{"formula": "LaTaAsO", "sg": "P4/nmm", "xc": "r2SCAN", "number of electrons in occupied 4s states per As atom": 1.6, "mean energy of the filled arsenic 4s states measured from the Fermi level [eV]": -11.13, "number of electrons in occupied 4p states per As atom": 3.7, "mean energy of the filled arsenic 4p states measured from the Fermi level [eV]": -3.13, "number of electrons in occupied 2p states per O atom": 4.7, "mean energy of the filled oxygen 2p states measured from the Fermi level [eV]": -3.63}
{"formula": "ScTaPt6", "sg": "P4/mmm", "xc": "r2SCAN", "interband contribution to ε2 at 0.5 eV": 8.2, "interband contribution to ε2 at 0.75 eV": 15, "interband contribution to ε2 at 1 eV": 21, "interband contribution to ε2 at 1.25 eV": 30, "interband contribution to ε2 at 1.5 eV": 30, "interband contribution to ε2 at 2 eV": 35}
{"formula": "indium bismuthide", "sg": "Cmce", "xc": "HSE06", "computed band gap [eV]": 0.00}
{"formula": "Ca2Pt4ZnGe3", "sg": "P-4m2", "xc": "r2SCAN", "bulk resistivity times mean free path along the axis where the product is largest [×10⁻¹⁶ Ω m²]": 30.3}